Simulation summary

[PBEsol] Fe2Co3Ge in P-3m1, no. 164, (10-10) surface, 10.3 Å thick film: electronic DOS in a window of about ±0.2 eV centered on the Fermi energy = 0.839 states/eV per atom, spin polarisation of the electronic states near the Fermi level = -47.01 %, maximum local spin moment = 2.848 μB
[PBEsol] MgTiIrPt in I-4m2, (100) surface, 8.3 Å film: electronic DOS in a window of about ±0.2 eV centered on the Fermi energy = 0.731 states/eV per atom
[r²SCAN] Pd2AgSn4 in R-3m, no. 166 (remark: doubtful): electronic DOS in a window of about ±0.2 eV centered on the Fermi energy = 0.358 states/eV per atom
[r²SCAN] Ti5WCo4 in P4/mmm, no. 123, (110) surface, 6.4 Å thick film: electronic DOS in a window of about ±0.2 eV centered on the Fermi energy = 0.854 states/eV per atom